| Compound | Symmetry | Case | Theory | Remark | Result |
|---|---|---|---|---|---|
| VNbO5 | P4/nmm | +0.75% uniaxial deformation along [100] | optB88-vdW | - | average volume per atom 13.4 Å^3/atom |
| Na2SnBrI3 | I4mm | - | GGA-PBEsol | - | effective mass of electrons 0.14 m_0 |
| Ca4NiO6 | R-3c | - | r²SCAN | - | a-axis length 9.114 Å; lattice parameter c 11.12 Å; ρ_calc 3.925 g/cc; average nearest-neighbour interatomic distance 2.088 Å |
| CsKOsO4 | I-4 | - | HSE | - | theoretical electronic band gap 2.50 eV |
| Cd5ZnS5Te | P3m1 | - | GGA-PBEsol | without LO-TO splitting | highest Γ-point phonon frequency 314 1/cm |
| Fe3Co4Sn | P4/mmm | - | GGA-PBEsol | - | average volume per atom 11.9 Å^3/atom |
| Lu5BiTe4 | Immm | on the lattice of Lu5BiSe4 | r²SCAN | - | average nearest-neighbour interatomic distance 2.858 Å; mean distance d_avg of the 6 nearest atoms from the Te site 2.864 Å |
| Ag2SnCl6 | R-3 | -3% (0001) biaxial strain, out-of-plane dimension fixed | PET-OMAD-S+D3(BJ) (machine-learned potential) | - | strain energy E_s 9.260 meV per atom; average in-plane stress (tensile positive) -2.350 GPa |